Calculated properties

cubic yttrium sesquioxide (No. 206), Si–vacancy complex (SiY–VO), charge 0, spin 1/2, on the Y site with 6 O at a mean 2.28 Å, about C1 symmetry, nucleus: O with 1 Si at 1.69 Å and 3 Y at 2.42 to 2.47 Å, 1.69 Å from the atom with the most spin / r²SCAN on HSE06 geometries (remark: this charge is never the stable one; in a test radical the isotropic part was over 25% off the all-electron value) / isotropic hyperfine interaction with the oxygen-17 nucleus -10.0 MHz / anisotropic part b of the ¹⁷O hyperfine interaction (A∥ = a_iso + 2b) -7.17 MHz
RuO2 (P42/mnm), P migration by the interstitial mechanism, in the fastest direction, within the (001) plane / PBEsol + harmonic transition-state theory on rescaled r²SCAN geometries and vibrations (remark: not checked against measurements; run without spin, though r2SCAN would give the crystal moments; one saddle of the network is mostly a move of host atoms, with an assumed prefactor; a lower path may have been missed; most of the impurity would be trapped at vacancies, so a measured diffusivity would be lower) / log10 diffusivity (m²/s, T = 100 °C) -31.2 / log10 diffusivity (m²/s, T = 400 °C) -20.4 / log10 diffusivity (m²/s, T = 800 °C) -15.3 / apparent activation energy of the diffusion coefficient at 400 °C 1.84 eV / base-10 logarithm of the Arrhenius prefactor for diffusion in m²/s at 400 °C -6.7
a-InGaO (In:Ga = 1:2), Ga atom (bonded to 4 O at 1.79 to 1.89 Å), sample 7, generated by quenching, no defect introduced / LAK on r²SCAN geometries (remark: such values missed their lab check; a learned potential made the glass) / gallium-71 quadrupolar coupling C_Q -15.2 MHz
Mn_5 cluster on 1L-WS2, lowest-energy isomer identified, without surface reaction / PBEsol (remark: the same calculation in r2SCAN+rVV10 missed its lab check) / energy released per atom when isolated adatoms aggregate into the cluster (positive if exothermic) 1.07 eV / detachment energy of one atom to an isolated adatom 1.74 eV
OH-terminated α-cristobalite SiO2(101) with 4.9 single Si-OH groups per nm², band of the skeletal bend at C bonded to O and Ru (mixed with the skeletal bend at Ru bonded to seven C and O; the 3rd highest in wavenumber of 3 such; one mode per cell) at the reacting site before the step O-Ru(C5H5)(CO)2* + H2O → O-Ru(OH)(CO)2* + CpH (earlier: RuCpEt(CO)2 binds at O-H and loses Et as C2H6), cell covering 1.6 square nanometres / rev-vdW-DF2 (remark: such values missed their lab check in r2SCAN+rVV10) / harmonic frequency 435 cm⁻¹
gaseous IrF4I2 / ωB97M-V//ωB97X-D3(BJ) (remark: a species has a lower, rearranged form) / ground-state spin multiplicity 4
indium monophosphide (InP) (No. 216), Sn_In at the P core of the 30° Shockley partial dislocation, Burgers vector 1/6⟨112⟩, line along ⟨110⟩, glide plane (111), core structure: glide set, with its core atoms paired along the line, one defect per 16.7 Å of line / r²SCAN / nearest-neighbor distance of Sn in bulk, q = +1 2.54 angstrom / net charge on the tin atom from Löwdin population analysis, for the bulk defect with total charge +1 0.59 e
monoclinic zirconium(IV) oxide (No. 14), Nb–H complex (Nb_{Zr}–H_{i}), charge +1, spin 1/2, about C1 symmetry, nucleus: Zr with 7 O at 2.05 to 2.26 Å, 3.54 Å from the atom with the most spin / PBEsol on HSE06 geometries (remark: not checked against measurements) / quadrupolar coupling constant of ⁹¹Zr -21.6 MHz
γ-InSe:N (R3m) with 2% of Se replaced by N (3.4 × 10^20 cm^-3), bulk, neutral dopants in a periodic supercell, site with 3 In neighbors below the layer midplane (along z), pristine r2SCAN+rVV10 lattice constants, 3m site symmetry, SOC neglected / r²SCAN on r²SCAN+rVV10 geometries (remark: not checked against measurements; another form is close in energy, and other methods may prefer it; its carriers are neither clearly free nor bound) / magnetic moment per dopant atom 0.97 Bohr magnetons / magnetic moment of the nitrogen atom 0.38 Bohr magnetons / spin moment on the atoms adjacent to N -0.01 Bohr magnetons
β-trisilicon tetranitride, P–O complex (P_{Si}–O_{i}), charge 0, Cs symmetry, local vibrational mode: the highest of 3, mainly a stretch of P-O / RPBE at r²SCAN's lattice / harmonic vibrational frequency 1154 cm⁻¹
amorphous In-Zn oxide (In:Zn = 1:2), O atom (neighbours Zn at 1.96 Å (which has 4 O), In at 2.15 Å (5 O), In at 2.15 Å (4 O), Zn at 2.21 Å (5 O); 2.2 Å from the defect) at an O vacancy (charge +2; the missing O was bonded to 1 In and 3 Zn; nearest metals Zn at 2.0 Å, Zn at 2.1 Å, Zn at 2.5 Å, In at 2.8 Å and In at 2.9 Å) / r²SCAN (remark: not checked against measurements; a learned potential made the glass; includes a lasting rearrangement of the glass; without the cell's charged background, about 0.2 eV higher per unit of positive charge; with the core hole its sign may differ) / initial-state ΔBE(O 1s) vs. the O mean in the defect-free film 0.43 eV / defect-induced initial-state shift in the O 1s binding energy of the same atom 0.84 eV
hydroxylated m-HfO2(001) with 7.6 bridging OH/nm², band of the bend of OH bonded to two Hf (the highest in wavenumber of 3 such; 3 modes per cell) at the reacting site before the step O-H* + MoO2Cl2 → O-MoO2Cl* + HCl, cell covering 1.1 square nanometres / PBEsol (remark: not checked against measurements) / IIR per cell (E ⊥ surface) 1.9 km/mol
reaction CH3C* → CH3* + C* on Al/Cu-terminated η2-CuAl(001) (axes b < c < a) / optB88-vdW//rev-vdW-DF2 (remark: not checked against measurements) / reaction energy relative to isolated adsorbed species, without coadsorbate interactions 0.13 eV
oxygen-doped 2H-MoS2 (P63/mmc) at a doping level of 3.7×10²⁰ atoms/cm³ (1% S-site substitution), ordered uncharged dopants in a bulk layered crystal, r2SCAN+rVV10-optimized lattice of the undoped material, spin-orbit effects ignored / TASK on r²SCAN+rVV10 geometries (remark: not checked against measurements) / conduction electron group velocity as a fraction of the undoped band's at the filling level for one electron per dopant atom, corrected for folding by the dopant superlattice 1.02 / conduction-band unfolding weight at the nominal Fermi energy for one electron per impurity 81 % / contribution of oxygen orbitals to the conduction band at the hypothetical Fermi surface for one electron per dopant 0.2 % / contribution of the replaced host atom to the conduction band before doping, at the Fermi level for one electron per dopant 0.3 %
amorphous 1:4:1 indium-gallium-zinc oxide, Ga atom (bonded to 4 O; 2.82 Å from the defect) at an O vacancy holding two H (charge 0; as two H on metals; the missing O was bonded to 2 Ga and 1 Zn; nearest metals Ga at 1.8 Å, Ga at 2.4 Å, Zn at 2.6 Å, Ga at 3.0 Å and Ga at 3.6 Å) / r²SCAN (remark: such values missed their lab check; a learned potential made the glass; includes a lasting rearrangement of the glass) / gallium-71 quadrupolar coupling C_Q -16.2 MHz / electric field gradient asymmetry parameter 0.53
periclase (magnesium monoxide), F–F complex (FO–FO), charge +1, spin 1/2, about D2h symmetry, nucleus: O with 6 Mg at 2.02 to 2.14 Å, 2.02 Å from the atom with the most spin, mean of 4 alike / PBEsol on HSE06 geometries (remark: this charge is never the stable one; the sign means little, as η is near 1) / ¹⁷O quadrupole coupling constant -0.27 MHz
La2Si2O7 in the amorphous state, one Ne atom / r²SCAN on r²SCAN+rVV10 geometries (remark: not checked against measurements; a learned potential made the glass; in some cells the energy may include a settling of the glass, or the top is approximate, as no saddle converged, or the gas only turns or shifts at the saddle, or counted from a lower form of the glass, or a structure isn't fully relaxed) / activation energy for diffusion, from the most stable site to the top of the easiest path through the glass (median of 5 cells) 1.45 eV
amorphous Ga2O3, Ga atom (bonded to 4 O at 1.78 to 1.89 Å), defect-free, quenched sample 5 / r²SCAN with semicore states (remark: such values missed their lab check; a learned potential made the glass) / gallium-71 quadrupolar coupling C_Q -24.1 MHz
gas-phase formation of ZrH3F and SiH3F from ZrH2F2 and SiH4 via ligand exchange / ωB97X-D3(BJ) / molar activation entropy from infinitely separated reactants along the singlet reaction path at 1 bar and 298 K -144.3 J/(mol K) / ZPE(TS) − ΣZPE(isolated reactants) for the singlet path 9.8 kJ mol⁻¹
polar orthorhombic (Pca21) ZrO2 with La on 6.25% of the cation sites and Ta on 6.25% of the cation sites, (001) film at -2% biaxial strain, one quasi-random Zr28La2Ta2O64 cell, uniform polarization reversal with the polar and spacer layers swapping roles / r²SCAN+rVV10 (remark: not checked against measurements) / switching barrier Eb 31.9 meV per formula unit / energy difference between the reversed and initial states at fixed dopant positions -3.8 meV per formula unit / c-axis spontaneous polarization, half the polarization change on switching 57.9 μC/cm2
ferroelectric Pca2_1 Hf0.5Zr0.5O2(001) film sandwiched between Ti-terminated TiN(111) electrodes under short-circuit conditions, 8 cation planes thick, ordered alloy, at +2% biaxial strain, rock-salt TiN strained to fit the film, abrupt single-domain model, polarization counted from cubic fluorite / r²SCAN+rVV10 (remark: this method missed its lab check; a band edge is near the Fermi level in r2SCAN+rVV10, so carriers may spill into the film; electrons in the film probably pin an interface's barrier; includes any change in the interface's bonding) / change in electron Schottky barrier height on polarization reversal (P away from minus toward the electrode) 0.47 eV
the reaction (CH3)3CNH2* → CH3C(CH2)(CH3)NH2* + H* on Ru(0001) precovered with 3.1 Me-amd per nm², 1.59 nm² cell, Me-amd: N,N'-dimethylacetamidinate / harmonic transition-state theory on RPBE//rev-vdW-DF2 (remark: may be too fast, as any rise to the separated fragments isn't counted) / log10 γ (reaction probability per gas-phase collision with the surface, no blocking by the layer, 300 °C) -35.7
InGaZnO4 (R3m) with Ge on 4% of the Zn sites (4.9×10²⁰ cm⁻³), crystal with Ga and Zn in separate layers, periodic array of neutral dopants, at the undoped r2SCAN lattice, no spin-orbit coupling / r²SCAN (remark: not checked against measurements) / EF relative to the CB edge (undoped host, equal number of excess electrons, jellium countercharge) 1.140 eV
hydroxylated (0001) face of La2O3 in the hexagonal phase with an areal density of 10.0 OH per nm², band of the Hf-O stretch of OH bonded to Hf and two La (mixed with the skeletal bend at La bonded to eight O; one mode per cell) at the reacting site after the step O-HfCl3* + H2O → O-HfCl2(OH)* + HCl (earlier: HfCl4 binds at O-H and loses Cl as HCl), cell covering 1.2 square nanometres / rev-vdW-DF2 (remark: not checked against measurements; one of several forms of this termination; the product may have lower forms; less sure, as it couples to atoms that were held) / IIR per cell (E ⊥ surface) 0.9 km/mol
ordinary Si–O bond near the interface between the SiO2 film and the Ge(001) surface, 1.8 Å into the amorphous SiO2 from interface 1, total charge 0, reaction: Si-O + H2 → Si-H + H-O / r²SCAN (remark: one path at one site in one model; may include a change elsewhere in the stack; not checked against measurements) / ETS − EIS 2.42 eV / reverse activation energy 1.21 eV / ΔE = E_final − E_initial 1.22 eV
the product complex of the gas-phase ligand exchange Rh(C2H5)2Cl + Zn(C2H5)2 → Rh(C2H5)3 + Zn(C2H5)Cl, singlet / ωB97X-D3(BJ) / d(Rh–Cl) for the bond broken by the reaction 2.56 angstrom / Mayer bond order (MBO) of the Rh–Cl bond cleaved during the reaction 0.42 / d(Zn–C) for the bond broken by the reaction 2.59 angstrom / Mayer bond order (MBO) of the Zn–C bond cleaved during the reaction 0.17 / Rh–C separation for the bond created by the reaction 2.02 angstrom / Rh-C Mayer bond order (bond formed by the reaction) 0.85
wurtzite GaN with In on 16.7% of the cation sites, (0001) film at +1% biaxial strain, one quasi-random Ga40In8N48 cell, uniform polarization reversal through the layered hexagonal structure / PBEsol (remark: not checked against measurements) / switching barrier Eb 481.8 meV per formula unit / energy difference between the reversed and initial states at fixed dopant positions 0.1 meV per formula unit / c-axis spontaneous polarization, half the polarization change on switching 124.7 μC/cm2
pristine (110) facet of rutile-type TiO2, surface Ti atom (bonded to 5 O, and to F of the adsorbate; 1.2 Å below the adsorbate-free surface's top heavy atom; one of 2 alike) beside reacted MoF6 (split into F4MoO (with O from the slab, on O and Ti) and 2 × F (on Ti)), 0.87 nm⁻² coverage / r²SCAN ΔSCF on r²SCAN+rVV10 geometries (remark: its lab check passed, but had no case like this; other products may be lower; less sure for a transition metal in a compound) / Ti 2p3/2 core-level shift with respect to the substrate line -0.05 eV / initial-state term of ΔEB(Ti 2p3/2) relative to the substrate line -0.30 eV / screening component of the substrate-referenced titanium 2p3/2 binding-energy shift 0.25 eV
substitutional Ti on Si sites at the WSi2(110)/TiN(111) interface (tetragonal WSi2, N-terminated TiN), one solute per 0.71 nm² of interface, lattice-matched at 4:9 surface cells with a 0.2° twist, mismatch strain of 1.2% and 0.4% taken up by TiN / r²SCAN (remark: this method missed its lab check; an idealized interface, with no sites tried inside the TiN; the fracture surfaces are metastable) / ΔW_sep per solute atom (Rice-Wang), solute on the WSi2 fracture surface, negative for embrittlement 0.11 eV / change in work of separation per unit area, solute on the WSi2 fracture surface 0.02 J m-2
substitutional fluorine impurity (F_O) in amorphous In2O3, in place of an O atom that was bonded to four In atoms at 2.12, 2.12, 2.18 and 2.25 Å / HISS (remark: a learned potential made the glass; not checked against measurements; one site in one model) / Fermi level, counted upwards from the conduction band minimum, at which the ion takes two electrons and parts into a neutral O vacancy and a distant ion (charge +1) 0.76 eV
amorphous 2:1:1 indium-gallium-zinc oxide, O atom (neighbours In at 2.05 Å (which has 4 O), In at 2.07 Å (5 O), In at 2.12 Å (5 O); 2.22 Å from the defect) at an O vacancy (charge +2; the missing O was bonded to 2 In and 2 Ga; nearest metals In at 2.2 Å, In at 2.5 Å, Ga at 2.5 Å, Ga at 2.6 Å and In at 3.0 Å) / LAK with a full core hole on r²SCAN geometries (remark: such values missed their lab check; a learned potential made the glass; includes a lasting rearrangement of the glass) / O K-edge absorption onset shift relative to the same atom without the defect 0.33 eV / O K-edge NEXAFS centroid shift referenced to the same atom without the defect -0.08 eV
*Zr(CH3)Cl3 + *H → *ZrCl3 + *CH4 on ZrAl3(110) (D0₂₃, Al-terminated) / optB88-vdW//rev-vdW-DF2 (remark: the same calculation in rev-vdW-DF2 missed its lab check) / reaction barrier referenced to the separately adsorbed reactants 0.97 eV